r2SCAN run on AgBi2S3Cl (space group P21/m) finished: elastic constant C11 = 63.9 GPa, elastic constant C12 = 35.1 GPa, elastic constant C13 = 45.8 GPa, elastic constant C22 = 85.1 GPa, elastic constant C23 = 43.2 GPa, elastic constant C33 = 74.0 GPa